Computed values

orthorhombic NdNiGe3 in Cmmm
functional: r2SCAN
wavelength of the dip in R(λ): 400 nm
reflectivity at the dip wavelength: 46 %

tetragonal MgZr2Ir2 in P4/mbm
functional: r2SCAN
wavelength of the dip in R(λ): 610 nm
reflectivity at the dip wavelength: 46 %